{"compound": "ordered In2Si0.5Ge1.5O7", "space_group": "R-3m", "method": "hybrid DFT (HSE06)", "remark": "doubtful: it includes the strain energy of another functional's geometry", "excess enthalpy over a mechanical mixture of Fd-3m In2Si2O7 and Fd-3m In2Ge2O7 [meV per atom]": -0.885}